Calculated properties

Q: What does r2SCAN+rVV10 give for a (1 0 0)-oriented spinel Se4Y2Zn surface?
A: The surface energy is 0.6 J m-2.

Task: estimate the DFT-r2SCAN result for monoclinic Pd5PtSi2Sn [Pm].
Answer: bulk modulus 174 GPa

Q: What does DFT-HSE06 give for monoclinic Ga3InN4 [Cm]?
A: The total magnetic moment per atom is 0.0 Bohr magnetons per atom.

Q: What does r2SCAN+U give for monoclinic FeMg4O5 [Cm]?
A: The formation energy is -2.7 eV per atom.